DFT results

Formula & Symmetry & Theory & Result \\
\hline
Nb$_{6}$Mo$_{5}$Ga & Immm, #71 & r2SCAN meta-GGA & elastic constant (C11) 314 GPa; elastic constant (C12) 150 GPa; elastic constant (C13) 172 GPa; elastic constant (C22) 343 GPa; elastic constant (C23) 146 GPa; elastic constant (C33) 311 GPa \\
CoRuIr$_{3}$ & C2/m, #12 & r2SCAN meta-GGA & volume 13.5 Å³/atom \\
Sc$_{4}$RhAg$_{3}$ & P4/mmm, #123 & r2SCAN meta-GGA & wavelength (dip in reflectance) 490 nm; reflectance (dip in reflectance) 32 % \\
TlNpSbO6 & Imma & r2SCAN meta-GGA & electron mass (along b) 1.0 m_e; electron mass (along a) 1.0 m_e; electron mass (along c) 1.1 m_e \\